DFT results

Formula & Symmetry & System & Method & Remark & Result \\
\hline
Ag2GeSTe2 & Cmc21 & - & r2SCAN & - & formation energy from the elements -0.13 eV atom⁻¹ \\
VWB4 & Pmmm & (1,1) superlattice & rSCAN & - & average DOS within approximately ±0.4 eV of the Fermi level 0.439 states/eV per atom \\
quaternary Heusler MnFeCoGa & F-43m & (1,1) superlattice & MS-PBEl & doubtful & average DOS within approximately ±0.4 eV of the Fermi level 0.639 states/eV per atom; spin polarization around the Fermi energy 81.86 %; highest spin moment of any atom 2.954 μ_B \\
ordered PbSnTe0.5S0.5Se & Cm & (2,2) superlattice & r2SCAN+rVV10 & - & formation energy from the elements -0.50 eV atom⁻¹ \\
CsBaSb & P4/nmm & - & mBJ & doubtful & hole effective mass (harmonic mean over directions) 1.257 mₑ \\
Zn2PN3 & Cmc21 & - & PET-OMat-S (machine-learned potential) & - & formation energy from the elements -0.43 eV atom⁻¹ \\
TaTiSi4 & P2/c & (2,2) superlattice & PBEsol & - & bulk modulus K 174 GPa \\
ordered FeCo2Al0.5Ga0.5 & P4/mmm & (1,1) superlattice & TASK & - & average DOS within approximately ±0.4 eV of the Fermi level 0.476 states/eV per atom; spin polarization around the Fermi energy -29.88 %; highest spin moment of any atom 3.075 μ_B \\